First-principles data

| crystal | symmetry | functional | resistivity change with the assumed scattering rate scaled by 0.1 [%] | thermoelectric power factor S²σ of the paramagnetic phase at 600 K from DMFT [μW/(cm K²)] | paramagnetic-state electron thermal conductivity at 600 K from dynamical mean-field theory [W m⁻¹ K⁻¹] |
|---|---|---|---|---|---|
| manganese cobalt gallium germanide Mn<sub>2</sub>Co<sub>4</sub>GaGe | R-3m | r2SCAN+DMFT at 600 K with a fixed double counting | 21 | 0.4 | 8.8 |
| intermetallic Mn<sub>4</sub>RuGa<sub>5</sub> | P4/mmm | r2SCAN+DMFT at 600 K with a fixed double counting | 12 | 0.1 | 9.1 |